DFT results

HSE gives Pb3Hg5S8 (P3m1) a calculated E_g^dir of 0.917 eV.
LC-ωPBE gives tetrafluorogermane (GeF4) (C2/c, no. 15) a calculated E_g^dir of 14.23 eV.
r²SCAN predicts that NbTaSc2O8 (P2, no. 3) has a calculated E_g^dir of 4.155 eV.
M11 predicts that arsenic monoselenide (AsSe) (C2/c, no. 15) (at 3 GPa) (remark: doubtful: differences from other cells or methods may come from unequal k-meshes, smearings or other settings) has a calculated E_g^dir of 5.779 eV.
HSE gives cadmium pyrotantalate (Cd2Ta2O7) (C2/m, no. 12) (with the lattice vectors of Ca2Ta2O7) a calculated E_g^dir of 4.850 eV.
GGA-PBEsol gives Ti2KCsO12I2 (C2, no. 5) (biaxial ε_∥ = +0.8%, (001) plane) a calculated E_g^dir of 1.899 eV.
SCAN+rVV10 predicts that Ga3ScC3 (P63/mmc, no. 194) has a calculated E_g^dir of 1.801 eV.
DFT-LDA predicts that HgCd2Mg3Te6 (Cm, no. 8) (ε_[100] = +3%, uniaxial) has a calculated E_g^dir of 0.904 eV.